Computed values

a-InGaZnO₄ (cooling rate 270 K/ps), In atom (bonded to 5 O; to 4 O without the defect; 3.96 Å from the defect) at an O vacancy (charge +2; the missing O was bonded to 1 In and 3 Zn; nearest metals Zn at 1.9 Å, Zn at 2.1 Å, In at 2.6 Å, Zn at 2.9 Å and Ga at 3.3 Å) by r2SCAN meta-GGA (remark: such values missed their lab check, which had only other elements; a learned potential made the glass; includes a lasting rearrangement of the glass) -> nuclear quadrupole interaction constant C_Q(¹¹⁵In) -318 MHz, ηQ 0.79